DFT results

Formula; Symmetry; System; Method; Remark; Result; experiment
In4Ga3P3As4; R3m, #160; -; DFT-HSE06; -; electron effective mass 0.06 m_e; -
V3Cr; Immm, #71; -; HISS; doubtful: it relaxed to a cell whose proportions differ from the given one's by over 8%; "density of states within about 0.2 eV of the Fermi level 0.620 states/eV per atom; mean Fermi velocity 4.334 10⁵ m/s"; -
MgSnCl6; R-3; -; r2SCAN-L; -; electron effective mass 0.80 m_e; -
La3AuGa2; P4/mmm; -2.25% biaxial strain in the (001) plane; PET-OMat-S (machine-learned potential); without LO-TO splitting; highest zone-center phonon 131 cm-1; -
beta-MoNi4; -; -; DFT-PBEsol; -; "density of states within about 0.4 eV of the Fermi level 1.055 states/eV per atom; shear modulus (Hill average) 100.9 GPa; Young's modulus (Hill average) 266.9 GPa; elastic constant C11 355.8 GPa; elastic constant C12 185.9 GPa; elastic constant C13 211.9 GPa"; Ni0.8Mo0.2 (alloy, Fm-3m): Young's modulus = 189 GPa (film, electrodeposited, 29 wt% Mo, about 6 nm grains, nanoindentation)
HfIr4Al3; P4/mmm; -; DFT-PBEsol; without LO-TO splitting; highest zone-center phonon 380 cm-1; -
Y2ZrAs3; I4/mmm, #139; -; DFT-HSE06; -; bulk modulus 96 GPa; -
HfZrSn2S8; C2/m, #12; -; DFT-HSE06; -; calculated band gap 1.2 eV; -
LaInAl2N4; I-4, #82; -; DFT-r2SCAN; -; "shear modulus (Hill average) 48.15 GPa; Young's modulus (Hill average) 129.4 GPa; elastic constant C11 244.1 GPa; elastic constant C12 112.4 GPa; elastic constant C13 135.5 GPa"; -
RbKTl2S2; Pm, #6; -; DFT (LDA); -; energy of mixing from RbTlS and KTlS in the P3m1 structure 0.716 meV/atom; -
SrMgZn2; R-3m, #166; -; DFT-HSE06; -; "elastic constant C13 14.07 GPa; elastic constant C33 48.39 GPa; elastic constant C44 10.56 GPa; Poisson's ratio (Hill average) 0.279; longitudinal speed of sound in a polycrystal 3.809 km/s; transverse speed of sound in a polycrystal 2.109 km/s"; -
Cu2CrAlO4; C2/m; -; AM05; -; magnetic moment 0.0 μB/atom; -
YNiGa; P-6m2, #187; -; DFT-PBEsol; -; bulk modulus 98 GPa; -
PbSn3Te3Se; Amm2; -; DFT-HSE06; -; formation energy -0.3 eV/atom; -
FeAg2Cu; P4/mmm, #123; -; DFT-PBEsol; -; "density of states within about 0.2 eV of the Fermi level 0.633 states/eV per atom; mean Fermi velocity 4.653 10⁵ m/s; spin polarisation near the Fermi level -53.41 %; shear modulus (Hill average) 48.18 GPa; Young's modulus (Hill average) 129.8 GPa; elastic constant C11 224.6 GPa"; -
K4SiGeP4; I222, #23; -1% uniaxial strain along [001]; DFT-r2SCAN; -; "longest distance from Ge to its first shell of neighbours 2.346 Å; mean transverse strain 0.218 %"; -